*SiF$_{2}$ → *SiF + *F over Ir(111)
functional: harmonic transition-state theory on r2SCAN+rVV10//rev-vdW-DF2
remark: the same calculation in rev-vdW-DF2 missed its lab check on barriers
log10 of the forward rate constant in s⁻¹ (200 °C): -1.2
log10 of the forward rate constant in s⁻¹ (300 °C): 1.2
log10 of the forward rate constant in s⁻¹ (400 °C): 2.9
log10 of the backward rate constant in s⁻¹ (300 °C, per site at unit coverages): 11.3
log10 of the reaction probability per collision from the gas (300 °C): 0.0

reaction of Al(C$_{2}$H$_{5}$)* with H* forming Al* and C$_{2}$H$_{6}$* on Al/Sc-terminated Al$_{3}$Sc(111)
functional: harmonic transition-state theory on RPBE//rev-vdW-DF2
log10 of the forward rate constant in s⁻¹ (200 °C, per site at unit coverages): -8.0
log10 of the forward rate constant in s⁻¹ (300 °C, per site at unit coverages): -4.3
log10 of the forward rate constant in s⁻¹ (400 °C, per site at unit coverages): -1.7
log10 of the backward rate constant in s⁻¹ (300 °C, per site at unit coverages): -3.1

SiH$_{4}$* dissociation into SiH$_{3}$* + H* on the Rh(111) surface at an acac coverage of 1.3 nm⁻², 1.57 nm² cell, acac: acetylacetonate
functional: harmonic transition-state theory on r2SCAN+rVV10//rev-vdW-DF2
remark: the same calculation in rev-vdW-DF2 missed its lab check on clean surfaces' barriers; it may split as it lands; the path may rise further; only an estimate, as no saddle converged; the slab's lower magnetic state isn't used; further bonds break past the saddle
log10 of the forward rate constant in s⁻¹ (200 °C): 12.4
log10 of the forward rate constant in s⁻¹ (300 °C): 12.4
log10 of the forward rate constant in s⁻¹ (400 °C): 12.4

the reaction CCH2CHC* → CCHCHC* + H* on Ru(0001)
functional: harmonic transition-state theory on RPBE//rev-vdW-DF2
log10 of the forward rate constant in s⁻¹ (200 °C): 9.1
log10 of the forward rate constant in s⁻¹ (300 °C): 9.8
log10 of the forward rate constant in s⁻¹ (400 °C): 10.3
log10 of the backward rate constant in s⁻¹ (300 °C, per site at unit coverages): 6.1

surface reaction cyclo[CH$_{2}$CH$_{2}$CH$_{2}$CHCHCH](ads) → chd(ads) + H(ads) on Ni(111), chd: 1,3-cyclohexadiene
functional: harmonic transition-state theory on r2SCAN+rVV10//rev-vdW-DF2
remark: the same calculation in rev-vdW-DF2 missed its lab check on barriers
log10 of the forward rate constant in s⁻¹ (200 °C): 8.2
log10 of the forward rate constant in s⁻¹ (300 °C): 9.1
log10 of the forward rate constant in s⁻¹ (400 °C): 9.7
log10 of the backward rate constant in s⁻¹ (300 °C, per site at unit coverages): 7.6

reaction cyclo[CCHCHCHCHCH]* → CHCHCHCHCHC* on Si-terminated tetragonal MoSi2(112)
functional: harmonic transition-state theory on optB88-vdW//rev-vdW-DF2
remark: the same calculation in rev-vdW-DF2 missed its lab check on barriers; the surface itself rearranges; a much lower path may exist
log10 of the forward rate constant in s⁻¹ (200 °C): -12.2
log10 of the forward rate constant in s⁻¹ (300 °C): -8.0
log10 of the forward rate constant in s⁻¹ (400 °C): -5.0
log10 of the backward rate constant in s⁻¹ (300 °C): -1.0

cleavage of iodine from surface-bound SiClI, with SiCl and I both staying adsorbed, on TaSi$_{2}$(10-12) terminated by silicon
functional: harmonic transition-state theory on rev-vdW-DF2
remark: this method missed its lab check on barriers
log10 of the forward rate constant in s⁻¹ (200 °C): 12.3
log10 of the forward rate constant in s⁻¹ (300 °C): 12.4
log10 of the forward rate constant in s⁻¹ (400 °C): 12.4

the reaction MoO(Cp)* → MoO* + (Cp)* on Mo(111)
functional: harmonic transition-state theory on optB88-vdW//rev-vdW-DF2
remark: the same calculation in rev-vdW-DF2 missed its lab check on barriers
log10 of the forward rate constant in s⁻¹ (200 °C): 7.7
log10 of the forward rate constant in s⁻¹ (300 °C): 8.7
log10 of the forward rate constant in s⁻¹ (400 °C): 9.4
log10 of the backward rate constant in s⁻¹ (300 °C, per site at unit coverages): 8.0

decomposition of chemisorbed or physisorbed Al(C$_{2}$H$_{5}$)F to surface-bound Al(C$_{2}$H$_{5}$) and F on Al/Ir-terminated IrAl(110)
functional: harmonic transition-state theory on optB88-vdW//rev-vdW-DF2
remark: the same calculation in rev-vdW-DF2 missed its lab check on barriers
log10 of the forward rate constant in s⁻¹ (200 °C): 4.0
log10 of the forward rate constant in s⁻¹ (300 °C): 5.6
log10 of the forward rate constant in s⁻¹ (400 °C): 6.7
log10 of the backward rate constant in s⁻¹ (300 °C, per site at unit coverages): 12.3

splitting of chemisorbed CH$_{3}$CH(CH$_{2}$)NC(CH$_{3}$)NCH(CH$_{3}$)CH$_{3}$ into adsorbed CH$_{3}$CH(CH$_{3}$)NC(CH$_{3}$)NC(CH$_{2}$)CH$_{3}$ and a hydrogen adatom on Al-terminated θ-CuAl$_{2}$(001)
functional: harmonic transition-state theory on r2SCAN+rVV10//rev-vdW-DF2
remark: the same calculation in rev-vdW-DF2 missed its lab check on barriers
log10 of the forward rate constant in s⁻¹ (200 °C): 4.3
log10 of the forward rate constant in s⁻¹ (300 °C): 5.8
log10 of the forward rate constant in s⁻¹ (400 °C): 6.9
log10 of the backward rate constant in s⁻¹ (300 °C, per site at unit coverages): 7.5

elementary step SiH$_{4}$* → SiH$_{3}$* + H* on the Si-terminated (011) surface of PtSi (axes b < a < c)
functional: harmonic transition-state theory on r2SCAN+rVV10//rev-vdW-DF2
remark: the same calculation in rev-vdW-DF2 missed its lab check on barriers
log10 of the forward rate constant in s⁻¹ (200 °C): 8.7
log10 of the forward rate constant in s⁻¹ (300 °C): 9.2
log10 of the forward rate constant in s⁻¹ (400 °C): 9.5
log10 of the backward rate constant in s⁻¹ (300 °C, per site at unit coverages): -3.6
log10 of the reaction probability per collision from the gas (300 °C): -2.6

reaction TiBr* + H* → Ti* + HBr* on Al-terminated γ-TiAl(110)
functional: harmonic transition-state theory on optB88-vdW//rev-vdW-DF2
remark: the same calculation in rev-vdW-DF2 missed its lab check on barriers; only an estimate, as no saddle converged
log10 of the forward rate constant in s⁻¹ (200 °C, per site at unit coverages): -14.6
log10 of the forward rate constant in s⁻¹ (300 °C, per site at unit coverages): -9.8
log10 of the forward rate constant in s⁻¹ (400 °C, per site at unit coverages): -6.4
log10 of the backward rate constant in s⁻¹ (300 °C, per site at unit coverages): 12.1

*AlHBr → *AlBr + *H over W(110)
functional: harmonic transition-state theory on optB88-vdW//rev-vdW-DF2
remark: the same calculation in rev-vdW-DF2 missed its lab check on barriers
log10 of the forward rate constant in s⁻¹ (200 °C): 9.8
log10 of the forward rate constant in s⁻¹ (300 °C): 10.4
log10 of the forward rate constant in s⁻¹ (400 °C): 10.8
log10 of the backward rate constant in s⁻¹ (300 °C, per site at unit coverages): 9.3

elementary step SiCl$_{2}$OCH(CH$_{3}$)$_{2}$* + * → SiClOCH(CH$_{3}$)$_{2}$* + Cl* on C54-TiSi$_{2}$(111) with Si termination
functional: harmonic transition-state theory on rev-vdW-DF2
remark: this method missed its lab check on barriers
log10 of the forward rate constant in s⁻¹ (200 °C): 8.7
log10 of the forward rate constant in s⁻¹ (300 °C): 9.4
log10 of the forward rate constant in s⁻¹ (400 °C): 9.9
log10 of the backward rate constant in s⁻¹ (300 °C, per site at unit coverages): 11.5

elementary step SiI$_{3}$CH$_{2}$CHCH$_{2}$* → SiI$_{2}$CH$_{2}$CHCH$_{2}$* + I* on the Si-terminated (011) surface of MnP-type RhSi (axes b < a < c)
functional: harmonic transition-state theory on r2SCAN+rVV10//rev-vdW-DF2
remark: the same calculation in rev-vdW-DF2 missed its lab check on barriers
log10 of the forward rate constant in s⁻¹ (200 °C): 2.8
log10 of the forward rate constant in s⁻¹ (300 °C): 4.5
log10 of the forward rate constant in s⁻¹ (400 °C): 5.8
log10 of the backward rate constant in s⁻¹ (300 °C, per site at unit coverages): -10.2
log10 of the reaction probability per collision from the gas (300 °C): -1.5

decomposition of chemisorbed or physisorbed PF$_{3}$ to surface-bound PF$_{2}$ and F on Al/Co-terminated CoAl(110)
functional: harmonic transition-state theory on optB88-vdW//rev-vdW-DF2
remark: the same calculation in rev-vdW-DF2 missed its lab check on barriers
log10 of the forward rate constant in s⁻¹ (200 °C): 5.5
log10 of the forward rate constant in s⁻¹ (300 °C): 6.8
log10 of the forward rate constant in s⁻¹ (400 °C): 7.8
log10 of the backward rate constant in s⁻¹ (300 °C, per site at unit coverages): 2.8
log10 of the reaction probability per collision from the gas (300 °C): 0.0